compound	case	functional	remark	ionization potential [eV]
WMoS4 (tungsten molybdenum sulfide)	two-dimensional crystal, uniaxial strain of +2% in the sheet plane, transverse to the shortest primitive vector	GGA-PBE	-	5.85
ZrS2 (zirconium sulfide)	two-dimensional crystal	WC	-	6.39
CrSiTe3	two-dimensional crystal, both in-plane lattice constants changed by +2%	HSE	-	5.63
BiSbSeTe2	sheet	HSE	doubtful	5.50
SnGeO4	two-dimensional crystal	GGA-PBE	-	8.36
NaSbSeTe	sheet, +2.4% uniaxial strain along a shortest lattice vector	GGA-PBEsol	-	4.82
In4AlGaTe6 (indium aluminum gallium telluride)	two-dimensional crystal	GGA-PBE	doubtful	5.44
InGaS2	sheet, +1.5% biaxial strain in its plane	r²SCAN	doubtful	6.65
BiSbTe3	two-dimensional crystal	GGA-PBEsol	-	5.10
Hg2SnBr6 (mercury tin bromide)	two-dimensional crystal	GGA-PBE	-	6.46
W2MoS4Se2	two-dimensional crystal, both in-plane lattice constants changed by +2%	GGA-PBEsol	doubtful	5.80
SnPtSe4	sheet, -1.5% biaxial strain in its plane	GGA-PBE	-	5.39
GeSe	two-dimensional crystal, both in-plane lattice constants changed by +1%	HSE	doubtful	6.02
BiSbS3	two-dimensional crystal	GGA-PBE	doubtful	6.19
Sn2Ge2SeTe3	two-dimensional crystal	r2SCAN+rVV10	doubtful	3.96
MoTe2 (molybdenum telluride)	two-dimensional crystal, uniaxial strain of +1.2% parallel to the shortest primitive vector	GGA-PBE	-	4.82